Simulation summary

LaLu3Te6 [C2/m], temperature: 300 by Boltzmann equation in r²SCAN -> directionally averaged lattice thermal conductivity κL at 300 K from the r2SCAN phonon BTE 2.29 W/(m K), lowest directional κL at 300 K (r2SCAN, phonon BTE) 1.73 W/(m K), ratio of maximum to minimum directional lattice thermal conductivity at 300 K from the Boltzmann transport equation with the r2SCAN functional 1.60, average phonon broadening relative to mode frequency at 300 K from the BTE with the r2SCAN functional 1.20 %, off-diagonal fraction κOD/κL at 300 K (BTE, r2SCAN) 4.00 %
CaTiTa2V2Co2Ru3Sb6 [P3m1, #156], temperature: 300 by Boltzmann equation in r²SCAN -> directionally averaged lattice thermal conductivity κL at 300 K from the r2SCAN phonon BTE 6.96 W/(m K), lowest directional κL at 300 K (r2SCAN, phonon BTE) 2.99 W/(m K), ratio of maximum to minimum directional lattice thermal conductivity at 300 K from the Boltzmann transport equation with the r2SCAN functional 2.99, average phonon broadening relative to mode frequency at 300 K from the BTE with the r2SCAN functional 0.62 %, off-diagonal fraction κOD/κL at 300 K (BTE, r2SCAN) 2.35 %
schafarzikite-type MgSb2O4, temperature: 300 by Boltzmann equation in r²SCAN -> directionally averaged lattice thermal conductivity κL at 300 K from the r2SCAN phonon BTE 4.30 W/(m K), lowest directional κL at 300 K (r2SCAN, phonon BTE) 3.43 W/(m K), ratio of maximum to minimum directional lattice thermal conductivity at 300 K from the Boltzmann transport equation with the r2SCAN functional 1.77, average phonon broadening relative to mode frequency at 300 K from the BTE with the r2SCAN functional 1.70 %, off-diagonal fraction κOD/κL at 300 K (BTE, r2SCAN) 7.00 %
In6MoO12 [R-3], temperature: 300 by Boltzmann equation in r²SCAN -> directionally averaged lattice thermal conductivity κL at 300 K from the r2SCAN phonon BTE 2.10 W/(m K), lowest directional κL at 300 K (r2SCAN, phonon BTE) 1.97 W/(m K), ratio of maximum to minimum directional lattice thermal conductivity at 300 K from the Boltzmann transport equation with the r2SCAN functional 1.21, average frequency-normalised phonon broadening at 300 K at the r2SCAN level 6.0 %, proportion of the phonon thermal conductivity due to interband tunnelling at 300 K in r2SCAN 36 %
La2Si2P5H [P21, #4], temperature: 300 by Boltzmann equation in r²SCAN -> directionally averaged lattice thermal conductivity κL at 300 K from the r2SCAN phonon BTE 5.69 W/(m K), κ_lat along the lowest-conductivity axis (T = 300 K, r²SCAN) 2.94 W/(m K), maximum-to-minimum directional phonon thermal conductivity ratio at 300 K from the r²SCAN functional 2.8, average frequency-normalised phonon broadening at 300 K at the r2SCAN level 1.0 %, off-diagonal fraction κOD/κL at 300 K (BTE, r2SCAN) 3.26 %
TaOBr2 [C2/m], temperature: 300 by Boltzmann equation in r²SCAN+rVV10 -> directionally averaged lattice thermal conductivity κL at 300 K from the r2SCAN phonon BTE 9.35 W/(m K), lowest directional κL at 300 K (r2SCAN, phonon BTE) 0.88 W/(m K), ratio of the largest to the smallest principal lattice thermal conductivity at 300 K in r2SCAN with van der Waals interactions 16.4, mean phonon Γ/ω (r2SCAN+vdW, 300 K) 1.5 %, off-diagonal fraction κOD/κL at 300 K (BTE, r2SCAN) 2.00 %
AuAlO2 [R-3m], temperature: 300 by Boltzmann equation in r²SCAN -> directionally averaged lattice thermal conductivity κL at 300 K from the r2SCAN phonon BTE 38.87 W/(m K), lowest directional κL at 300 K (r2SCAN, phonon BTE) 35.23 W/(m K), ratio of maximum to minimum directional lattice thermal conductivity at 300 K from the Boltzmann transport equation with the r2SCAN functional 1.15, average phonon broadening relative to mode frequency at 300 K from the BTE with the r2SCAN functional 0.79 %, off-diagonal fraction κOD/κL at 300 K (BTE, r2SCAN) 0.39 %
CsGe7P15 [R3m, #160], temperature: 300 by Boltzmann equation in r²SCAN+rVV10 -> directionally averaged lattice thermal conductivity κL at 300 K from the r2SCAN phonon BTE 7.08 W/(m K), lowest directional κL at 300 K (r2SCAN, phonon BTE) 6.78 W/(m K), ratio of maximum to minimum directional lattice thermal conductivity at 300 K from the Boltzmann transport equation with the r2SCAN functional 1.13, average phonon broadening relative to mode frequency at 300 K from the BTE with the r2SCAN functional 0.42 %, off-diagonal fraction κOD/κL at 300 K (BTE, r2SCAN) 3.44 %
Mg5SeS4 [R3m, #160], temperature: 300, grain: 20 by Boltzmann equation in r²SCAN -> directionally averaged lattice thermal conductivity κL at 300 K from the r2SCAN phonon BTE 18.93 W/(m K), lowest directional κL at 300 K (r2SCAN, phonon BTE) 9.96 W/(m K), ratio of maximum to minimum directional lattice thermal conductivity at 300 K from the Boltzmann transport equation with the r2SCAN functional 2.35, average phonon broadening relative to mode frequency at 300 K from the BTE with the r2SCAN functional 0.66 %, off-diagonal fraction κOD/κL at 300 K (BTE, r2SCAN) 0.83 %, direction-averaged κL (r2SCAN, 300 K, 20 nm grains) 5.7 W/(m K)
ZnIn2SnP4 [I-4], temperature: 300, grain: 1000 by Boltzmann equation in r²SCAN+rVV10 -> directionally averaged lattice thermal conductivity κL at 300 K from the r2SCAN phonon BTE 40.58 W/(m K), lowest directional κL at 300 K (r2SCAN, phonon BTE) 38.63 W/(m K), ratio of maximum to minimum directional lattice thermal conductivity at 300 K from the Boltzmann transport equation with the r2SCAN functional 1.08, average phonon broadening relative to mode frequency at 300 K from the BTE with the r2SCAN functional 0.33 %, off-diagonal fraction κOD/κL at 300 K (BTE, r2SCAN) 0.14 %, r2SCAN-BTE mean phonon thermal conductivity κph at 300 K with 1000 nm grains 25.77 W/(m K)
PbSn2TeSe2 [Pnma, #62], temperature: 300 by Boltzmann equation in r²SCAN+rVV10 -> directionally averaged lattice thermal conductivity κL at 300 K from the r2SCAN phonon BTE 0.79 W/(m K), lowest directional κL at 300 K (r2SCAN, phonon BTE) 0.47 W/(m K), ratio of maximum to minimum directional lattice thermal conductivity at 300 K from the Boltzmann transport equation with the r2SCAN functional 2.60, average phonon broadening relative to mode frequency at 300 K from the BTE with the r2SCAN functional 3.36 %, off-diagonal fraction κOD/κL at 300 K (BTE, r2SCAN) 19.37 %
MnGe2O6 [P42/mnm, #136], temperature: 300, grain: 20 by Boltzmann equation in r²SCAN (remark: without scattering by spins) -> directionally averaged lattice thermal conductivity κL at 300 K from the r2SCAN phonon BTE 36.55 W/(m K), lowest directional κL at 300 K (r2SCAN, phonon BTE) 32.53 W/(m K), ratio of maximum to minimum directional lattice thermal conductivity at 300 K from the Boltzmann transport equation with the r2SCAN functional 1.37, direction-averaged κL (r2SCAN, 300 K, 20 nm grains) 10.1 W/(m K)